DFT results

| crystal | system | theory | remark | segregation energy from its most stable site in bulk Ir (negative if bound) (most stable site) [eV] |
|---|---|---|---|---|
| S at the Σ3(112)[1-10] symmetric tilt GB in fcc Ir | 1.38 solute atoms/nm² | r2SCAN meta-GGA | this method missed its lab check | -1.17 |